First-principles data

compound & space group & functional & remark & highest phonon wavenumber at q = 0 (without LO–TO splitting) [cm^-1] \\
\hline
TlNaTeBr$_4$Cl$_2$ & No. 5 & HSE & without LO-TO splitting & 249 \\